{"formula": "Ti2CN", "sg": "P4/mmm", "case": "(110) surface, 8.5 Å film", "xc": "DFT (PBE)", "E_vac − EF [eV]": 3.5}
{"formula": "Ti2Ag", "sg": "I4/mmm, #139", "case": "(001) face, 17.9 Å thick film", "xc": "r2SCAN+rVV10", "E_vac − EF [eV]": 4.1}
{"formula": "copper (Cu)", "case": "slab cut parallel to the (110) plane, thickness of about 8 Å, with substitution of the outermost Cu by Ni", "xc": "DFT (PBEsol)", "E_vac − EF [eV]": 4.6}
{"formula": "V2RhCoGe2", "sg": "Pmn2_1, #31", "case": "(100) face, 3.7 Å thick film", "xc": "DFT (PBEsol)", "E_vac − EF [eV]": 4.7}
{"formula": "cobalt monoaluminide (CoAl)", "case": "slab cut parallel to the (110) plane, thickness of about 8 Å, with substitution of the outermost Al by Ge", "xc": "RPBE", "E_vac − EF [eV]": 4.7}
{"formula": "PdNiGeSi", "case": "slab cut parallel to the (100) plane, roughly 8 angstroms thick, using the ordered phase's crystallographic axes, outermost germanium atoms replaced by zirconium", "xc": "optB88-vdW", "E_vac − EF [eV]": 4.1}
{"formula": "zinc-blende boron monophosphide", "sg": "F-43m, #216", "case": "(110) face, 4.8 Å thick film", "xc": "DFT (r2SCAN)", "E_vac − EF [eV]": 6.0}
{"formula": "ReSSe", "sg": "R3m, #160", "case": "ultrathin sheet, 2-layer slab", "xc": "DFT (LDA)", "remark": "doubtful", "E_vac − EF [eV]": 4.4}